- BaYCuSe3 (Cmcm, No. 63): r2SCAN's harmonic phonons zero-point shift of the gap at a fixed lattice, with r2SCAN's phonons -84 meV, shift of the gap at 300 K at a fixed lattice, with r2SCAN's phonons -137 meV
- AcSCl (F-43m, No. 216): r2SCAN's harmonic phonons zero-point shift of the gap at a fixed lattice, with r2SCAN's phonons -241 meV, shift of the gap at 300 K at a fixed lattice, with r2SCAN's phonons -479 meV
- L21 Fe2TaAl: r2SCAN's harmonic phonons zero-point shift of the gap at a fixed lattice, with r2SCAN's phonons -49 meV, shift of the gap at 300 K at a fixed lattice, with r2SCAN's phonons -82 meV
- KLiAgSbS4 (I-4, No. 82): r2SCAN's harmonic phonons zero-point shift of the gap at a fixed lattice, with r2SCAN's phonons -194 meV, shift of the gap at 300 K at a fixed lattice, with r2SCAN's phonons -380 meV